Calculated properties

hybrid DFT (HSE06) gives Se on As's site next to a vacancy of Ga in zinc-blende GaAs (F-43m) (charge -1, spin 1/2, about Cs symmetry, nucleus: As with 4 Ga at 2.45 to 2.49 Å, 4.17 Å from the atom with the most spin, mean of 2 alike) (remark: probably depends on the cell's size; the isotropic part lacks core polarization; in a test radical the isotropic part was over 25% off the all-electron value) an isotropic ⁷⁵As hyperfine coupling a of 19.1 MHz and an axial ⁷⁵As hyperfine coupling b (A∥ = a + 2b) of 16.3 MHz.

optB86b-vdW on r²SCAN geometries gives niobium impurity atoms dissolved in WN (Pm-3m, cubic) (chemical potentials bounded by the elemental phases or spontaneous vacancy formation, competing compounds not considered) (remark: not checked against measurements; this route is in doubt) an equilibrium activation energy of diffusion as an interstitial, from its most stable site (W-rich) of 6.80 eV and an equilibrium activation energy of diffusion as an interstitial, from its most stable site (N-rich) of 7.73 eV.

harmonic transition-state theory on rev-vdW-DF2 gives the reaction Ru(PhEt)(chd)* → Ru(cyclo[CH2CHCHCHCHCH])(PhEt)* + H* on Ru(0001) precovered with 7.5 CO per nm² (1.59 nm² cell, PhEt: ethylbenzene, chd: 1,3-cyclohexadiene) (remark: this method missed its lab check on clean surfaces' barriers; any barrier to entering the layer is left out; may be too fast, as any rise to the separated fragments isn't counted) a log10 of the reaction probability per collision from the gas (300 °C, if the layer doesn't block it) of 0.0.

r²SCAN+rVV10 predicts that oxygen-deficient ZrO2 in the antipolar Pbca phase, with 3.12% of oxygen sites empty and no charge compensation (in its most stable orientation for a coherent match to the (001) plane of the polar polymorph under +2% biaxial strain, Zr32O62 supercell) (remark: not checked against measurements) has an energy relative to the polar Pca21 film of -17.8 meV per formula unit.

RPBE gives a regular Si-Si bond near the interface of SiO2 on relaxed Si0.5Ge0.5(001) (0.7 Å into the Si0.5Ge0.5 from interface 2, total charge 0, reaction: Si-Si + H2 → Si-H + H-Si) (remark: one path at one site in one model; not checked against measurements) a forward barrier of 1.90 eV, a reverse barrier of 0.94 eV and a reaction energy (final less initial state) of 0.96 eV.

DFT (PBEsol) predicts that a perovskite (BaZrO3)_8 cell with Ga occupying 1 and Nb occupying 1 of the Zr positions (lowest-energy configuration located, stress-free, space-group symmetry C2/m, apc ≤ bpc ≤ cpc, clamped single domain at 0 K) (remark: not checked against measurements) has a permittivity between fields of ±1 MV/cm (along c) of 76.5, a polarization induced by 1 MV/cm (along c) of 6.69 μC/cm² and an energy density stored at 1 MV/cm (along c) of 2.91 J/cm³.

ωB97M(2) with measured sublimation enthalpies predicts that the reaction Ir(hfac)(CO)2(g) + 15/4 O2(g) → Ir(s) + 3 CF2O(g) + 4 CO2(g) + 1/2 H2O(g) (hfac: hexafluoroacetylacetonate) (remark: the same calculation in ωB97M-V missed its lab check) has a reaction enthalpy at 298 K of -16.07 eV.

r²SCAN + defect scattering theory gives an added Pt atom in CoSi2 (Fm-3m) (having taken the site of one Co, which it pushed off) (remark: not checked against measurements; less reliable, as a host atom has left its site; probably only metastable against splitting into two defects) a residual resistivity in the dilute limit of 8.77 μΩ cm per at.%.

r²SCAN on PBEsol geometries gives randomly placed Ti atoms on Si sites in TiSi (Pnma) (12.0 per 100 lattice sites, or 24% of the Si sites, begun with parallel moments) (remark: some moments ended antiparallel, which may not be the lowest order; the lattice partly rebuilt itself on relaxing; a cell changed shape, which a film might not allow; this functional tends to overestimate metals' moments; relaxed without spin) a mean size of an atom's magnetic moment of 0.08 μB and a largest size of an atom's magnetic moment of 0.72 μB.

DFT (r2SCAN) predicts that an O atom (bonded to 1 In and 2 Ga; 4.00 Å from the defect) at an O vacancy (charge +2; the missing O was bonded to 4 Ga; nearest metals Ga at 2.2 Å, Ga at 2.3 Å, Ga at 3.1 Å, Ga at 3.1 Å and Ga at 3.1 Å) in amorphous indium-gallium oxide (1:5 In:Ga) (remark: such values missed their lab check; a learned potential made the glass; includes a lasting rearrangement of the glass) has a quadrupole coupling C_Q of ¹⁷O of 6.45 MHz and a field-gradient asymmetry η of 0.34.

DFT (r2SCAN) predicts that indium diffusing interstitially in Nb2N (P-31m, trigonal) has a Bader charge of In (in the lowest state) of -0.86 e, a magnetic moment of In (in the lowest state) of 0 μB, a relaxation volume (in the lowest state) of 28.1 Å³, a shortest In-Nb distance (in the lowest state) of 2.49 Å and a shortest In-N distance (in the lowest state) of 3.06 Å.

HSE06//r²SCAN+rVV10 predicts that the removal of one surface atom as H2O(g) on initially bare α-MoO3(010) slab carrying 10.8 adsorbed HBr per nm² (1.29 nm² surface cell) (remark: not checked against measurements; a rebuilt layer, which a real surface needn't reach; an upper bound; the slab may be too thin) has a removal energy (at the easiest site found, with any ligands taken from the surface) of 0.55 eV.

hybrid DFT (HSE06) predicts that the Zr_Hf–Zr_Hf complex in monoclinic HfO2 (charge -1, spin 1/2, about C1 symmetry, nucleus: Hf with 7 O at 2.05 to 2.25 Å, 5.76 Å from the atom with the most spin) (remark: hardly checked against measurements for such a metal; the isotropic part lacks core polarization) has an isotropic ¹⁷⁷Hf hyperfine coupling a of 13.3 MHz and an axial ¹⁷⁷Hf hyperfine coupling b (A∥ = a + 2b) of -0.34 MHz.

r²SCAN+rVV10 gives a slab model of the orthorhombic Pca21 Hf0.5Zr0.5O2 (101) surface (free-standing, 8 cation layers) (polarization along the c axis, alternating Hf/Zr layers, coverage of 2 H2O per 37 Å² on each surface) (remark: not checked against measurements; it may have no barrier to the lower form; sensitive to the arrangement of H; only metastable) a vacuum level at the polarization's positive face minus that at its negative face of -2.00 eV.

binary-encounter-Bethe (BEB) theory on G0W0 levels//ωB97X-D3(BJ) gives gaseous ZrS2 (name: zirconium disulfide) (remark: not checked against measurements) an electron-impact ionization rate coefficient (Maxwellian electrons, kT = 2 eV) of 1.3e-15 m³/s, an electron-impact ionization rate coefficient (Maxwellian electrons, kT = 3 eV) of 8.2e-15 m³/s, an electron-impact ionization rate coefficient (Maxwellian electrons, kT = 5 eV) of 4e-14 m³/s and an electron-impact ionization rate coefficient (Maxwellian electrons, kT = 10 eV) of 1.5e-13 m³/s.

transition-state theory on rev-vdW-DF2//r²SCAN+rVV10 gives the reaction AsH3(g) → AsH2* + H* (dissociative adsorption; AsH2 goes to the Ge atom and H to the Sn atom) at the two atoms of one dimer (bare Ge and bare Sn) on otherwise H-covered Ge(001)-2×1 (2.56 nm² cell) (remark: r2SCAN+rVV10 missed its lab check on barriers; a lower path may exist) a log10 of the rate of crossing the barrier in s⁻¹ (from the gas at 1 Torr, per free site, 300 °C) of 0.3, a log10 of the rate of crossing the barrier in s⁻¹ (from the gas at 1 Torr, per free site, 400 °C) of 0.6, a log10 of the rate of crossing the barrier in s⁻¹ (from the gas at 1 Torr, per free site, 500 °C) of 0.8, a log10 of the rate constant of crossing the barrier in s⁻¹ (from the adsorbed state, 300 °C) of 5.7, a log10 of the rate constant of crossing the barrier in s⁻¹ (from the adsorbed state, 400 °C) of 6.7 and a log10 of the rate constant of crossing the barrier in s⁻¹ (from the adsorbed state, 500 °C) of 7.4.

ωB97X-D3(BJ) gives gaseous Sn(OEt)4 (name: tetraethoxotin) a Hirshfeld charge on the Sn atom of 0.74 e and a Hirshfeld charge on each ethoxo ligand of -0.18 e.

HSE06 on r²SCAN geometries gives an O atom (bonded to 4 In; 3.16 Å from the defect) at an O vacancy (charge 0; the missing O was bonded to 3 In and 1 Ga; nearest metals Ga at 1.6 Å, In at 2.0 Å, In at 2.3 Å, In at 2.7 Å and Ga at 3.4 Å) in amorphous indium-gallium oxide (3:1 In:Ga) (remark: such values missed their lab check; a learned potential made the glass; it may ionize in a larger cell) a quadrupole coupling C_Q of ¹⁷O of -2.80 MHz.

r²SCAN+rVV10 predicts that the band of the C-H stretch of CH3 bonded to N (the lower in wavenumber of 2 such; 2 modes per cell) at the reacting site before the step NMe2* + H* → HNMe2 (earlier: HNMe2 dissociates at a bond to H) on adsorbate-free Rh(111) (cell area 1.0 nm²) (remark: such values missed their lab check in r2SCAN+rVV10) has a harmonic wavenumber of the band's lowest mode of 2829 cm-1 and a harmonic wavenumber of the band's highest mode of 2841 cm-1.

RPBE//r²SCAN+rVV10 gives the etch step *W + *OH + HCl(g) → *W-Cl + H2O(g) (HCl turning OH into H2O; once the site has reacted with 1 HCl) on m-WO3(001), clean surface (1.08 nm² surface cell) (remark: not checked against measurements; a better way to the gas may need less; no saddle was found; the barrier from the intact adsorbed state is unknown) an overall barrier (largest rise from any state to a later one, desorption included) of 1.79 eV.

HSE06 on r²SCAN geometries predicts that an O atom (bonded to 3 In; 3.15 Å from the defect) at an O vacancy (charge +2; the missing O was bonded to 2 In, 1 Ga and 1 Zn; nearest metals In at 2.3 Å, In at 2.5 Å, Ga at 2.5 Å, Zn at 2.5 Å and In at 3.3 Å) in amorphous In-Ga-Zn oxide (In:Ga:Zn = 1:2:1) (remark: such values missed their lab check; a learned potential made the glass) has a quadrupole coupling C_Q of ¹⁷O of 5.29 MHz.

rev-vdW-DF2 gives an ordered monolayer of the phosphonic acid C18H39O3P (R-PO(OH)2 → RPO3* + H2, R = octadecyl) on bare Ni(111) substrate (molecules packed at 3.85 per nm², 1 to a cell) (remark: not checked against measurements) a reaction energy per molecule (from the uncoated surface and the gas, negative if favourable) of -1.81 eV, a reaction energy per area (from the uncoated surface and the gas, negative if favourable) of -7.0 eV/nm² and a work function of the uncoated surface of 5.39 eV.

DFT (PBEsol) gives the band of the O-H stretch of hydrogen-bonded OH bonded to Si (the lower in wavenumber of 2 such; one mode per cell) at the reacting site after the step O-Ru(C5H5)(CO)2* + H2O → O-Ru(OH)(CO)2* + CpH (earlier: RuCpEt(CO)2 binds at O-H and loses Et as C2H6) on α-cristobalite SiO2(101) with 4.9 single silanols per nm² (1.6 nm² cell) (remark: the product may have lower forms) a mean length of the stretching bonds of 1.038 Å.

LAK on r²SCAN geometries predicts that an In atom (bonded to 5 O; 3.54 Å from the defect) at an O vacancy (charge +2; the missing O was bonded to 2 In and 1 Zn; nearest metals Zn at 1.9 Å, In at 2.2 Å, In at 2.3 Å, In at 3.2 Å and In at 3.5 Å) in amorphous 10:1:1 indium-gallium-zinc oxide (remark: such values missed their lab check, which had only other elements; a learned potential made the glass) has a quadrupole coupling C_Q of ¹¹⁵In of -169 MHz.

hybrid DFT (HSE06) gives interstitial hydrogen in amorphous tin zinc oxide (Sn:Zn = 1:2) (154-atom supercell, sample 3, EF at the CBM, referenced to ½H2) (remark: a learned potential made the glass; not checked against measurements; includes a lasting rearrangement of the glass) a formation energy at the most stable site (charge -1, as a hydroxyl beside two trapped electrons) of -0.46 eV.

HSE06 ΔSCF on r²SCAN+rVV10 geometries gives an O atom (in C5HF6O2; bonded to C, and to 2 Zn of the surface) of reacted hexafluoroacetylacetone (enol) (split into C5HF6O2 (on Zn) and H (on O)) on fluorinated wurtzite ZnO(10-10), with 11.9 F per nm² (coverage 0.75 per nm²) (remark: not checked against measurements; the surface is metastable, as it has a lower form; other products may be lower) a core-level O 1s binding-energy shift (relative to O bonded to C in gaseous Hhfac) of -0.23 eV.

DFT (r2SCAN) predicts that Ag (Fm-3m, cubic) (under [100] uniaxial tensile stress) (remark: past the first instability in r2SCAN) has a strain energy (at 27.5% tensile strain) of 197.9 meV/atom, a strain energy (at 30% tensile strain) of 229.9 meV/atom, a strain energy (at 32.5% tensile strain) of 262.4 meV/atom, a strain energy (at 35% tensile strain) of 295.2 meV/atom, a strain energy (at 37.5% tensile strain) of 328.0 meV/atom and a strain energy (at 40% tensile strain) of 360.4 meV/atom.

DFT (r2SCAN) predicts that interstitial H near the interface of orthorhombic Hf0.5Zr0.5O2(100) on amorphous Al2O3 (1.4 Å into the amorphous Al2O3 from interface 1, bonded to 1 O at charge +1, bonded to 1 Hf + 1 Zr at charge -1) (remark: one site in one model; the H stays a proton, with its electrons on the stack's own atoms; its depth differs with its charge; the same calculation in HSE06 missed its lab check) has an effective correlation energy U (charge 0) of -1.95 eV.

rev-vdW-DF2 gives SiHCl3 adsorbed on Si-terminated PtSi(011) (b < a < c) precovered with 17.7 Pt nm⁻² (surface cell area 1.58 nm²) (remark: an adsorbed state may be short-lived; it may split as it lands) a net Bader charge on the adsorbate of 0.07 e, a work function change on adsorption of -0.29 eV and a highest harmonic wavenumber of the adsorbate of 1917 cm-1.

PBE0-D3(BJ)/SMD//B3LYP-D4 gives Al-O bond scission in Al(OH)2(H2O)-OSi(OH)3 (Al silicate cluster model) by H2O2 in water without O-O bond cleavage (3 extra explicit H2O, [etchant] = 1 M, incoming ligand coordinates to the metal first) (remark: this method missed its lab check; the change with temperature is unreliable; the metal has fewer neighbors than in many solids, so may react far more easily than its film; the metal may hold too few waters; ωB97M-V's barriers on metals are below measured ones; forms with a further bridge, which can be much lower, were left out) a log10 of the Eyring rate per bond in s⁻¹ (80 °C, 1 mol/L of etchant) of 4.5.

DFT (PBEsol) gives Nb-substituted perovskite KTaO3 (6 Nb on Ta sites per 8 formula units) (single SQS, zero stress, Cm, pseudocubic a ≤ b ≤ c, monodomain, 0 K, clamped) (remark: the same calculation in r2SCAN+rVV10 missed its lab check; functionals disagree over twofold along one direction; the cell is polar, so this may be a frozen ferroelectric's response; one mode may be slightly unstable; the soft mode is very sensitive to the pseudopotentials) a lowest principal static permittivity of 47.2, a middle principal static permittivity of 74.1 and a highest principal static permittivity of 87.8.

ωB97M-V/SMD//B3LYP-D4 gives the aqueous cleavage of the Si-O bond of Si(OH)2-O in the ring Si(OH)2O(SiH2O)4 (a cluster model of SiO2) by F⁻ with NH4⁺ (with 3 extra water molecules treated explicitly, 1 mol L⁻¹ preassembled etchant, via an associative pathway) (remark: this method missed its lab check) a Gibbs energy barrier at 25 °C (largest rise from the reactants or any minimum reached first) of 54.6 kJ/mol and a log10 of the Eyring rate per bond in s⁻¹ (25 °C, 1 mol/L of preassociated etchant) of 3.2.